Computed values

rev-vdW-DF2 run on WO(CH3)Cl3* dissociation into WOCl3* and CH3* on W(110) (remark: this method missed its lab check; no saddle, as the path falls straight to the products; further bonds break past the saddle) finished: energy of the proposed path's top above the adsorbed reactant = 0.17 eV
r2SCAN+rVV10//rev-vdW-DF2 run on MoBr2* dissociation to MoBr* + Br* on B/Mo(110) with 23.2 B atoms/nm², 1.12 nm² cell (remark: the same calculation in rev-vdW-DF2 missed its lab check on clean surfaces' barriers; no saddle, as the path falls straight to the products) finished: energy of the proposed path's top above the adsorbed reactant = 0.01 eV, energy of the proposed path's top above the separately adsorbed products = 0.45 eV
rev-vdW-DF2 run on reaction NbH(Cp)* → NbH* + (Cp)* on Si-terminated NbSi2(10-12) (remark: this method missed its lab check; no saddle, and the path may rise further) finished: energy of the proposed path's top above the adsorbed reactant = 2.57 eV
rev-vdW-DF2 run on dissociation of Al(CH3CH(CH2)CH3)3Cl* into Al(CH3CH(CH2)CH3)3* and Cl* on Al-terminated θ-CuAl2(001) (remark: this method missed its lab check; no saddle was found on the path) finished: energy of the proposed path's top above the adsorbed reactant = 0.51 eV